Computed values

ωB97X-D3(BJ) gives the product complex for the gas-phase protonolysis reaction InF3 + PH3 → In(PH2)F2 + HF (singlet state) a relative entropy at 298 K and 1 bar (vs. separated reactants) of -122.4 J/(mol K), an additional inter-reactant F–H bond distance of 1.46 Å, a MBO(F–H) for the additional bond between reactants 1 and 2 of 0.20 and a total Hirshfeld charge of the reactant 1 fragment of -0.16 e.

r2SCAN+rVV10 on rev-vdW-DF2 geometries gives an ordered monolayer of the thiol C6H6S (R-SH → RS* + H*, R = phenyl, H* on a surface anion) on clean MgO(100) (Γ = 3.79 molecules nm⁻², 2/cell) (remark: not checked against measurements; protons moved, so the layer isn't quite the equation's product) a SAM formation energy per molecule vs the unfunctionalized surface and gas-phase precursor (negative if exothermic) of -0.98 eV.

HSE06 on r2SCAN geometries gives an In atom (bonded to 6 O; 3.55 Å from the defect) at an O vacancy (charge +2; the missing O was bonded to 2 In and 1 Ga; nearest metals Ga at 1.8 Å, In at 2.0 Å, In at 2.5 Å, In at 3.4 Å and Zn at 3.5 Å) in amorphous InGaZnO_x (In/Ga/Zn molar ratio 3/1/1) (remark: such values missed their lab check, which had only other elements; a learned potential made the glass; includes a lasting rearrangement of the glass) a C_Q (e²qQ/h) of ¹¹⁵In of 78 MHz.

r2SCAN on HSE06 geometries predicts that Ni incorporated on the Al sublattice (Ni_{Al}) in wurtzite aluminum nitride (charge -1, spin 1, about Cs symmetry, nucleus: Al with 4 N at 1.83 to 1.91 Å, 3.13 Å from the atom with the most spin, mean of 2 alike) has a ²⁷Al quadrupolar coupling constant of -4.85 MHz and a net unpaired spin inside the atomic Voronoi polyhedron of -0.001 electrons.

DD-r2SCAN gives the Sn–C complex (Sn_{In}–C_{As}) in CuAu-I ordered GaInAs2 (ordered alloy, ground-state structure in each charge state) (remark: not checked against measurements) a relaxation volume in charge state 0 of -28.9 Å3, a biaxial strain coefficient of the formation energy, (001) plane, tensile strain positive, charge state q = 0 of 112 meV/%, a formation energy change per unit tensile strain under uniaxial stress along [100] (tetragonal axes), lowest value over orientations, q = 0 of 46 meV/% and an upper limit over orientations of the formation energy vs. tensile strain slope, [100] uniaxial stress in the tetragonal setting, charge 0 of 64 meV/%.

r²SCAN gives an In atom (bonded to 5 O at 2.05 to 2.20 Å) in amorphous InGaZnO_x (In/Ga/Zn molar ratio 2/1/3) (melt-quench model no. 5, without defects) (remark: such values missed their lab check, which had only other elements; a learned potential made the glass) a C_Q (e²qQ/h) of ¹¹⁵In of 160 MHz and a ηQ of 0.65.

r2SCAN+rVV10 predicts that planar-constrained hexagonal h-Zn0.67Mg0.33O doped with Sn on 4.17% of cation sites and charge-balanced by 4.17% cation vacancies (relaxed lattice parameters and positions (zero stress), one Zn28Mg16Sn2O48 SQS, no configurational averaging) has an effective CN of O of 4.4 and an average bond distance of O to its bonded neighbors of 2.028 Å.

DD-PBE0 on HSE06 geometries predicts that the Ga–Al complex (Ga_{Ge}–Al_{Ge}) in rutile germanium dioxide (charge -1, spin 1/2, about Cs symmetry, nucleus: O with 3 Ge at 1.89 to 1.90 Å, 2.64 Å from the atom with the most spin, mean of 2 alike) has an isotropic hyperfine interaction with the oxygen-17 nucleus of -3.74 MHz, an anisotropic part b of the ¹⁷O hyperfine interaction (A∥ = a_iso + 2b) of -4.79 MHz, a ¹⁷O CQ of 7.74 MHz and a net unpaired spin inside the atomic Voronoi polyhedron of 0.024 electrons.

r2SCAN+rVV10 gives the etch step (*O)2SiF2 + H(g) → (*O)SiF2• + *OH (H• breaking the Si-O back bond, from the O side) on a-SiO2 with 4.1 F atoms/nm² (initial bond lengths of one Si at the site: Si–F 1.56, 1.58 Å and Si–O 1.60, 1.61 Å, 1.61 Å bond cleaved, 1.45 nm² cell) (remark: one edge is a state of the slab's back; one patch of a glass that a learned potential made; one site of one small amorphous model; the surface is metastable, as it has a lower form) a vacuum-referenced highest occupied eigenvalue of the slab prior to the step of -8.84 eV and a lowest unoccupied level of the slab relative to the vacuum level before reaction of -2.35 eV.

r²SCAN predicts that an O atom (bonded to 3 In; 1.58 Å from the defect) at interstitial H (charge +1; as a hydroxyl; nearest metals Ga at 2.3 Å, Ga at 2.6 Å, In at 2.7 Å, Ga at 2.8 Å and In at 3.0 Å) in amorphous InGaZnO_x (In/Ga/Zn molar ratio 1/2/1) (remark: not checked against measurements; a learned potential made the glass; without the cell's charged background, about 0.2 eV higher per unit of positive charge; with the core hole its sign may differ) has a ΔEB(O 1s, initial state) with respect to the pristine-film O average of -0.33 eV and an initial-state ΔBE(O 1s) vs. the same atom without the defect of 0.59 eV.

PBEsol ΔSCF on r2SCAN+rVV10 geometries gives a Cl atom (in ClTi; bonded to Ti) of the adsorbed product of the step O-H* + (O)2TiCl2* → (O)3TiCl* + HCl (earlier: TiCl4 binds at O-H and loses Cl as HCl, then the grafted group loses Cl as HCl to another O-H) on hydroxylated alpha-phase Al2O3 (0001) with 15.3 × 10¹⁴ bridging OH groups per cm² (adsorbate coverage of 0.73 per nm²) (remark: its lab check passed, but had no case like this; the product may have lower forms) an EB(Cl 2p3/2) (adsorbate-free surface E_vac = 0, calibrated to one experimental line) of 202.91 eV.

HISS gives Mn incorporated on the Hf sublattice (Mn_{Hf}) in hafnon (hafnium silicate) (total magnetic moment 5 μB for q = +2 and 4 μB for q = +1) (remark: the spin is unsure; one vibration describes it poorly; such values missed their lab check) an effective phonon energy at charge +2, +2/+1 configuration coordinate of 25 meV, a dimensionless Huang–Rhys coupling constant S for the defect relaxing in charge state +1 from its charge +2 geometry of 53, an effective phonon energy at charge +1, +2/+1 configuration coordinate of 33 meV and a full width at half maximum of the emission band at 0 K for electron capture at charge +2 of 0.57 eV.

PBEsol on HSE06 geometries predicts that Sc on Si's site next to interstitial C in 4H-SiC (P63mc) (4H polytype, charge 0, spin 1/2, on the quasi-cubic site of Si, about Cs symmetry, nucleus: Si with 4 C at 1.75 to 1.86 Å, 2.82 Å from the atom with the most spin) has a net unpaired spin inside the atomic Voronoi polyhedron of 0.053 electrons.

r2SCAN+rVV10 with HSE06 band edges predicts that interstitial Cl in zinc-blende CdTe (F-43m) (in the growth that favours it most, with chemical potentials relative to the elements of -1.62 eV for Cl) (remark: a lower state may be missing; not checked against measurements) has an E_form at the VBM (q = +1) of 1.12 eV, an E_form at the VBM (q = 0) of 2.06 eV, an E_form at the VBM (q = -1) of 2.37 eV and a formation energy ΔEf with the Fermi level at the center of the bandgap of 1.58 eV.

HSE06 gives Co incorporated on the Sn sublattice (Co_{Sn}) in rutile tin dioxide (P42/mnm, tetragonal) (total magnetic moment 2 μB for q = +1 and 1 μB for q = 0) (remark: the spin is unsure) a (+/0) level relative to the valence band maximum of 0.14 eV and a (+/0) level's depth below the conduction band minimum of 2.72 eV.

r2SCAN+rVV10 gives a bilayer of GaSe-type GaInS2 (S-In-Ga-S from the bottom) on GaSe with its upper layer shifted 5/12 of the cell's long diagonal from AbbA AbbA stacking (sites lettered from the bottom, anions in capitals, strained to a common lattice, AbbA BccB is at 1/3) (remark: not checked against measurements) an E − E(AbbA BccB) of 7.68 meV per unit cell, a van der Waals gap (distance between facing atomic planes) of 3.260 Å and an out-of-plane potential difference (top minus bottom, in vacuum) of 329.8 mV.